1. initially clean W(110) with 7.1 F atoms added per nm², recoil ejection of WF2 from the surface, outward normal recoil on the WF2 moiety as a whole, bridging ligands shared with neighbours included, surface coordination 10 W-W/3 F-W, W 1.55 Å down from the highest atom, 0.85 nm² surface cell, 0 K, 12.25 eV, one trajectory: r2SCAN molecular dynamics magnetic moment enclosed by the atom-centred spheres of the WF2 at a simulation time of 184.49 fs 3.42 Bohr magnetons, magnetic moment enclosed by the atom-centred spheres of the WF2 at a simulation time of 236.79 fs 3.33 Bohr magnetons, magnetic moment enclosed by the atom-centred spheres of the WF2 at a simulation time of 302.17 fs 3.29 Bohr magnetons